Calculated properties

monoclinic NaLi2TaSSe3 (space group Cm) by sX-LDA (remark: doubtful: it includes the strain energy of another functional's geometry) => formation energy referenced to the R3m phases of Li3TaSSe3 and Na3TaSSe3 -3.505 meV per atom